InGaZnO4 (P2/m), vacancy of Zn next to interstitial H, with its cations ordered, net spin 1 μB at charge 0 and 0 μB at charge -1 by HSE06 + one-dimensional multiphonon theory (remark: one charge is never the lowest (negative U); the carrier changes its orbital on the way; from an extrapolated curve; other routes probably dominate; near or past the s-wave limit, so it only shows fast capture; such values missed their lab check badly, and real capture can be far faster) → direct MPE hole capture cross section at room temperature (initial charge -1) 9.5e-15 cm², direct MPE hole capture cross section at 150 K (initial charge -1) 6.1e-15 cm², direct MPE hole capture cross section at 450 K (initial charge -1) 1.1e-14 cm², nonradiative hole capture coefficient at room temperature, direct multiphonon emission, for a centre initially in charge state -1 7.7e-08 cm³/s, local Arrhenius activation energy of the cross-section for capturing a hole at charge -1, near 300 K 0.01 eV
clean (111) facet of Cu, reaction Hf(OiPr)4 → Hf(OiPr)3* + OiPr* (Hf(OiPr)4 = tetraisopropoxohafnium) at a full inhibitor layer of aniline (bound by aniline → C6H6N* + ½ H2; 5.4 per nm²), less one molecule per cell,, simulation cell cross-section 1.48 nm² by optB88-vdW//r2SCAN+rVV10 (remark: not checked against measurements; from a constrained structure, not a true saddle) → TS energy relative to separated reactants 2.22 eV, activation barrier from the adsorbed state 3.42 eV, inhibitor-induced shift in transition-state energy (inhibited minus uninhibited surface, each at its best site) 3.33 eV
bare Mo(110) versus 4H-SiC(0001), with one OH on each top Si atom, initial uptake of MoCl5 after the inhibitor (dimethylamino)trimethylsilane (100 Pa; a layer with a one-molecule gap in each cell wherever it stays), precursor at 10 Pa by transition-state theory on rev-vdW-DF2//r2SCAN+rVV10 (no better than guessing on published processes) (remark: this method missed its lab check on sticking probabilities; first steps on ideal surfaces, not a film's selectivity; this approach missed its lab check on selectivity; uptake on Mo(110) may be too high; uptake on hydroxylated SiC may be too high) → log₁₀ of the uptake selectivity ratio, Mo(110) over hydroxylated SiC, at 250 °C 9.4, log₁₀ of the uptake selectivity ratio, Mo(110) over hydroxylated SiC, at 400 °C 8.7, log₁₀ of the uptake selectivity ratio, Mo(110) over hydroxylated SiC, at 550 °C 8.2
the Σ33 (225)[1-10] symmetric tilt grain boundary in CsCl-type IrAl by PBEsol (remark: not checked against measurements) → work of separation (W_sep) 3.90 J/m2